Computed values

r2SCAN+SOC run on tetragonal Ba10Bi4O3 (I4/mmm), indium at the bismuth position (9-fold site), 1 in 8 finished: DOS near EF (about ±0.4 eV) = 0.389 states/eV per atom
r2SCAN run on tetragonal RhIrAl4 (P4/mmm), manganese at the rhodium position, 1 in 4 finished: DOS near EF (about ±0.4 eV) = 0.305 states/eV per atom, spin polarisation in the vicinity of the Fermi level = 0.50 %, total spin magnetic moment of the cell = 2.122 μ_B, largest on-site spin moment = 2.606 μ_B
r2SCAN+rVV10 run on tetragonal BaIrPdIn2 (P4/nmm), neutral indium vacancy (4-fold site), 30-atom cell finished: DOS near EF (about ±0.4 eV) = 0.473 states/eV per atom
rev-vdW-DF2 run on monoclinic Pt2S2SeTe (Cm), neutral copper interstitial, 36-atom cell finished: DOS near EF (about ±0.4 eV) = 0.288 states/eV per atom
r2SCAN run on monoclinic CrMn2AuN (P2), antimony at the gold position, 1 in 6 finished: DOS near EF (about ±0.4 eV) = 0.415 states/eV per atom, total spin magnetic moment of the cell = 0.045 μ_B, largest on-site spin moment = 3.601 μ_B
r2SCAN run on tetragonal Li2Ti2Pt2AlGa (P4mm) finished: DOS near EF (about ±0.4 eV) = 0.440 states/eV per atom, excess enthalpy over a mechanical mixture of P4/nmm LiTiPtGa and P4/nmm LiTiPtAl = 2.177 meV atom⁻¹
rev-vdW-DF2 run on monoclinic RhPd3Ge4 (Pm), neutral palladium self-interstitial, 32-atom cell finished: DOS near EF (about ±0.4 eV) = 0.279 states/eV per atom
HSE06 run on tetragonal MgSc2Co (P4/mmm) (remark: doubtful: the average over energy may be far from the value at the Fermi level itself, and can even change the other way) finished: DOS near EF (about ±0.4 eV) = 0.300 states/eV per atom, spin polarisation in the vicinity of the Fermi level = 62.67 %
r2SCAN+D3(BJ) run on triclinic Hf2TaSe3Te3 (P1) finished: DOS near EF (about ±0.4 eV) = 0.371 states/eV per atom
HISS run on trigonal V2CS2 (P-3m1) finished: DOS near EF (about ±0.4 eV) = 0.261 states/eV per atom
HSE06 run on hexagonal Co3Si (P63/mmc), arsenic at the cobalt position, 1 in 18 finished: DOS near EF (about ±0.4 eV) = 0.416 states/eV per atom
rev-vdW-DF2 run on Au8Cu3 (C2/m) finished: DOS near EF (about ±0.4 eV) = 0.305 states/eV per atom
vdW-DF2 run on cubic Pt7Cu (Fm-3m) finished: DOS near EF (about ±0.4 eV) = 1.156 states/eV per atom
HISS run on orthorhombic Mg4La2PtPd (Amm2), yttrium at the lanthanum position (next to 10 Mg and 3 Pd), 1 in 6 finished: DOS near EF (about ±0.4 eV) = 0.445 states/eV per atom
MN15-L run on rhombohedral Ca2Rh3P (R-3m), neutral antisite rhodium on the calcium sublattice, 24-atom cell finished: DOS near EF (about ±0.4 eV) = 0.622 states/eV per atom
r2SCAN+SOC run on trigonal Zr3IrRhNiAl3 (P3), neutral antisite aluminum on the zirconium sublattice, 27-atom cell finished: DOS near EF (about ±0.4 eV) = 0.508 states/eV per atom
r2SCAN run on UScS3 (Cmcm), As substituting for S (site 1 of 2), 8.33% As finished: DOS near EF (about ±0.4 eV) = 0.525 states/eV per atom, spin polarisation in the vicinity of the Fermi level = 81.97 %, total spin magnetic moment of the cell = 10.38 μ_B, largest on-site spin moment = 2.265 μ_B
PBEsol run on beta-NbPt3, silver at the niobium position (site 2 of 2), 1 in 8 finished: DOS near EF (about ±0.4 eV) = 0.632 states/eV per atom
AM05 run on D019 Mg3Y, aluminum at the magnesium position, 1 in 18 finished: DOS near EF (about ±0.4 eV) = 0.727 states/eV per atom
PBEsol run on rhombohedral TaRe3S4Te4 (R3m) finished: DOS near EF (about ±0.4 eV) = 0.415 states/eV per atom
HSEsol run on SnGeSi (P-3m1), neutral Sn-on-Si antisite, 24-atom cell finished: DOS near EF (about ±0.4 eV) = 0.155 states/eV per atom
MS-PBEl run on Fe3Pt (Pm-3n) finished: DOS near EF (about ±0.4 eV) = 0.541 states/eV per atom, spin polarisation in the vicinity of the Fermi level = -43.09 %, largest on-site spin moment = 2.846 μ_B; vs lab value: Fe3Pt (ordered fcc, Pm-3m): ordered moment 2.7 μB (for Fe)
r2SCAN+SOC run on monoclinic Sn5Ge3Si4 (Pm), phosphorus at the silicon position (next to 2 Ge and 2 Si), 1 in 8 finished: DOS near EF (about ±0.4 eV) = 0.154 states/eV per atom
SCAN+rVV10 run on cubic Zr6AgIn (Pm-3), gallium at the indium position, 1 in 4 finished: DOS near EF (about ±0.4 eV) = 0.912 states/eV per atom